{"compound": "gas-phase reaction SiMe2Cl2 + HF → SiMeFCl2 + CH4", "method": "transition-state theory on ωB97M-V//PBE0-D3(BJ)", "remark": "not checked against measurements; the barrier from the reactants' complex may be much higher", "log10 of the rate per molecule in s⁻¹ under 100 Pa of the co-reactant (200 °C)": -14.2, "log10 of the rate per molecule in s⁻¹ under 100 Pa of the co-reactant (300 °C)": -11.3, "log10 of the rate per molecule in s⁻¹ under 100 Pa of the co-reactant (400 °C)": -9.2}
{"compound": "intermediate in the aqueous oxidation of the Ge-Ge bond of GeH(OH)2-GeH3 (a cluster model of germanium) by HO2⁻", "system": "3 further explicit waters, etchant at 1 mol/L, multistep oxidation; at this point: adduct", "method": "B3LYP-D4/C-PCM", "Ge-Ge distance (bond to the leaving group) [Å]": 2.450}
{"compound": "initially clean a-HfO2 after O → 2 F exchange at 10.0 O sites per nm²", "system": "removal of one surface atom as HfF4(g), A = 1.20 nm² per surface cell", "method": "HSE06//r²SCAN+rVV10", "remark": "not checked against measurements; a rebuilt layer, which a real surface needn't reach; an upper bound; one patch of a glass that a learned potential made; the slab may be too thin", "removal energy (at the easiest site found, with any ligands taken from the surface) [eV]": 1.37}
{"compound": "isolated neutral Sr–Tl atom pair", "system": "lab energies for Sr on stationary Tl, classical scattering off the repulsive wall of the lowest electronic state found", "method": "scalar-relativistic r²SCAN", "remark": "not checked against measurements", "nuclear stopping cross section (at 143 eV) [eV Å²]": 339, "nuclear stopping cross section (at 429 eV) [eV Å²]": 638, "nuclear stopping cross section (at 1429 eV) [eV Å²]": 1210, "nuclear stopping cross section (at 4286 eV) [eV Å²]": 1990}